{"formula": "O-vacancy defect in an a-In-Ti-O film composition of In:Ti = 5:1 (atomic)", "xc": "DD-PBE0", "remark": "a learned potential made the glass; leaves out levels buried in the valence band; some of its traps are shallow in r2SCAN, and may ionise in a larger cell", "standard deviation across sites of the occupied Kohn–Sham defect state energy, in the 0 charge state [eV]": 0.41}
{"formula": "O vacancy holding one H in amorphous In-Sn oxide (In:Sn = 9:1)", "xc": "HSE06", "remark": "a learned potential made the glass; not checked against measurements; leaves out levels buried in the valence band; some of its traps are shallow in r2SCAN, and may ionise in a larger cell", "standard deviation across sites of the occupied Kohn–Sham defect state energy, in the -1 charge state [eV]": 0.28}